DFT results

Within MACE-MPA-0 (machine-learned potential), ZrGeO₄ (Cmmm) (+1.5% biaxial strain in the (001) plane) is found to have an elastic strain energy of 4.819 meV atom⁻¹ and a mean in-plane stress σ_∥ (positive = tensile) of 4.387 GPa.